[LDA] alpha-quartz GeO2 (space group P3221), (0001) surface, 9.5 Å film: ionization potential = 8.56 eV
[PBE+D3(BJ)] BiSb5Se9, sheet: ionization potential = 5.41 eV